Computed values

HSE06 gives ordered In4Se1.25S1.75 (Pm) (remark: doubtful: it includes the strain energy of another functional's geometry) an In4Se3–In4S3 mixing energy (Pnnm endmembers as reference) of 4.669 meV per atom.